isolated Mg(ads) at step B (triangular microfacet) of Au(111) by transition-state theory on RPBE with r²SCAN+rVV10's prefactor (remark: the same calculation in r2SCAN+rVV10 missed its lab check on barriers) -> ledge-diffusion hop rate per path along the step bottom at 25 °C 4.1e+09 s⁻¹, ledge-diffusion hop rate per path along the step bottom at 100 °C 1.5e+10 s⁻¹, ledge-diffusion hop rate per path along the step bottom at 250 °C 6.6e+10 s⁻¹
AbbA BccB-stacked GaSe-type In2SSe bilayer, upper layer Se-In-In-S and lower layer S-In-In-Se from the bottom, atomic planes listed from the bottom, A/B/C for anions and a/b/c for cations by r²SCAN+rVV10 (remark: not checked against measurements) -> vertical distance between the nearest atomic planes of adjacent layers 3.161 Å, ΔV (top vacuum − bottom vacuum) -6.3 mV, interlayer C-mode frequency (rigid-layer approximation) 12.8 cm-1, rigid-layer breathing mode frequency 23.9 cm-1, average electrostatic potential at the top-layer atoms relative to the bottom-layer atoms -6.3 mV, bottom-to-top interlayer electron transfer Δn 0.37 ×10¹² cm⁻²
α-cristobalite SiO2(101) with 4.9 single silanols per nm², band of the O-H stretch of OH bonded to Hf and Si (one mode per cell) at the reacting site before the step Hf-O-H* + Zr(NMe2)4 → Hf-O-Zr(NMe2)3* + HNMe2 (earlier: HfCl4 binds at O-H and loses Cl as HCl, then H2O replaces the grafted group's Cl with OH, releasing HCl (three times)), 1.6 nm² cell by PBEsol -> average length of the stretching bonds 0.982 Å
amorphous In-Zn-O with In:Zn = 1:1, In atom (bonded to 6 O; 3.81 Å from the defect) at interstitial H (charge -1; as H on metal; nearest metals Zn at 1.6 Å, In at 2.0 Å, Zn at 2.4 Å, Zn at 2.7 Å and Zn at 3.1 Å) by HSE06 on r²SCAN geometries (remark: such values missed their lab check, which had only other elements; a learned potential made the glass; usually not the lowest form at this charge; includes a lasting rearrangement of the glass) -> ¹¹⁵In quadrupolar coupling constant C_Q -85 MHz
Cl:CdS in the wurtzite (P6₃mc) structure at [Cl] = 2.8×10²⁰ cm⁻³, i.e. 1.39% of the S sites, non-SOC calculation, ordered array of charge-neutral dopants, undoped r2SCAN+rVV10 cell parameters by r²SCAN (remark: not checked against measurements) -> calculated undoped host band gap 1.659 eV
short-circuited W(110)/Hf0.5Zr0.5O2(001)/W(110) capacitor with a polar Pca2_1 film, 8 cation planes thick, ordered alloy, bcc W strained to fit the film, abrupt single-domain model, polarization counted from cubic fluorite, polarized from bottom to top, with one added O atom in the top electrode, one per 79 Å², neutral cell, planes counted from the interface that the polarization points away from by r²SCAN+rVV10 (remark: not checked against measurements) -> mean net Bader charge on the cations of cation layer 1 2.45 e, mean net Bader charge on the cations of cation layer 2 2.67 e, mean net Bader charge on the cations of cation layer 3 2.67 e, mean net Bader charge on the cations of cation layer 4 2.67 e, mean net Bader charge on the cations of cation layer 5 2.67 e, mean net Bader charge on the cations of cation layer 6 2.67 e
gas-phase conversion of Ti(CH3)Cl3 to Ti(HCOO)Cl3 via protonolysis by HCOOH with release of CH4 by ωB97X-D3(BJ) -> length of the new titanium–oxygen bond in the first reaction product 2.00 Å, Mayer bond order of the first product's new titanium–oxygen bond 1.17, Hirshfeld atomic charge of titanium in product 1 0.47 e, r(H–C) for the bond formed in the second product 1.10 Å, Mayer bond index for the H-C bond formed in the second product 1.00
titanium(IV) carbide in Fm-3m, Fe impurity, rich limits from the elemental reference phases or the onset of spontaneous vacancy formation, neglecting secondary compound phases by optB86b-vdW on r²SCAN geometries (remark: the same calculation in r2SCAN missed its lab check; this route is in doubt) -> Q (V_Ti mechanism, equilibrium, Ti-rich, from the most stable site) 10.58 eV, equilibrium activation energy for diffusion by the C vacancy mechanism, relative to its most stable site (Ti-rich limit) 3.14 eV, equilibrium activation energy for diffusion by the Ti vacancy mechanism, relative to its most stable site (C-rich limit) 9.72 eV, Q (V_C mechanism, equilibrium, C-rich, from the most stable site) 5.72 eV
Al3Os2 in I4/mmm, self-supporting film (orientation (001), thickness 2.12 nm), 15 atomic layers thick, Al surface and Os subsurface layers on each side, 1.26 Å apart before relaxation by RPBE on rescaled r²SCAN geometries (remark: not checked against measurements) -> formation energy per atom relative to the parent bulk crystal at 0 K 0.113 eV atom⁻¹, energy relative to bulk, normalised to the nominal surface area (T = 0 K) 1.37 J m⁻²
GaAlAs2 (P-4m2) with C on 12.5% of the Al sites (1.4×10²¹ cm⁻³), ordered alloy, periodic array of neutral dopants, at the undoped r2SCAN lattice, no spin-orbit coupling by LAK on r²SCAN geometries (remark: not checked against measurements) -> calculated mean height above the valence band edge of the minority-spin impurity band in the forbidden gap 1.56 eV, calculated bottom of the in-gap minority-spin impurity band, measured from the valence band maximum 1.09 eV, calculated upper edge of the minority-spin impurity band in the gap, measured from the valence band maximum 1.72 eV, electron filling of the in-gap impurity band (minority spin) 11 %, C character of the minority-spin in-gap impurity band 20 %, contribution from the neighbours of C to the impurity band in the band gap (minority spin) 37 %
CoCp2 adsorbed on a free monolayer of WS2, coverage 0.72 per nm², intact by r²SCAN+rVV10 (remark: the gap nearly closes, so it's sensitive to the cell and method) -> net QTAIM charge of the adsorbate 0.16 e, vacuum energy level shift on adsorption -0.68 eV, absolute Hirshfeld spin moment of the adsorbate 0.81 μ_B
InGaZnO4 (amorphous, quench rate = 3 K/ps), O atom (neighbours Ga at 1.84 Å (which has 4 O), Ga at 1.86 Å (4 O), In at 2.16 Å (5 O)), melt-quench model no. 6, without defects, 1 eV smearing, energy calibration from the experimental ZnO peak position by r²SCAN with a full core hole (remark: not checked against measurements; a learned potential made the glass) -> O K-edge XANES peak height (absolute cross section, peak 1 of 3) 1.14 Mb, cross section at the 2nd of 3 maxima in the O K-edge NEXAFS 0.79 Mb, σ_peak (O K-edge XAS, peak 3 of 3) 0.46 Mb
fluorinated anatase TiO2(101) (10.3 F nm⁻²), reaction Ti* + 4 F* + 4 Ga(NMe2)3(g) → Ti vacancy + Ti(NMe2)4(g) + 4 GaF(NMe2)2(g) at a top Ti atom (originally bonded to 4 O and 2 F), periodic surface cell, 1.16 nm² in area by rev-vdW-DF2//r²SCAN+rVV10 (remark: r2SCAN+rVV10 missed its lab check on which materials etch) -> overall reaction energy per atom removed 4.03 eV
bare InAs(110), C atom (in C2H6N; bonded to 3 H and N; one of 2 alike) of the adsorbed product of the step SiMe3(NMe2) → SiMe3* + NMe2*, coverage 0.64 per nm² by r²SCAN ΔSCF on r²SCAN+rVV10 geometries (remark: its lab check passed, but had no case like this; the product may have lower forms) -> BE(C 1s) relative to E_vac of the surface prior to adsorption (single-line experimental calibration) 289.51 eV
reaction RhO(EtCp)* → RhO* + (EtCp)* on Rh(100) by rev-vdW-DF2 (remark: further bonds break past the saddle) -> stretched Rh-C bond length in the TS geometry (bond breaking) 3.73 Å, ν‡ (magnitude of the imaginary frequency, fixed slab) 8 cm-1, total net Bader charge of the adsorbed species in the TS geometry -0.70 e, ΔE_ZPE‡ for the forward reaction 0.02 eV
amorphous In-Ga-Zn-O (In:Ga:Zn = 1:4:1), O atom (bonded to 3 Ga; to 2 Ga without the defect; 3.00 Å from the defect) at interstitial H (charge +1; as a hydroxyl; nearest metals Zn at 2.5 Å, Ga at 2.6 Å, In at 2.6 Å, Ga at 2.8 Å and Ga at 2.8 Å) by HSE06 on r²SCAN geometries (remark: such values missed their lab check; a learned potential made the glass; includes a lasting rearrangement of the glass) -> ¹⁷O quadrupole coupling C_Q (eQV_zz/h) 6.65 MHz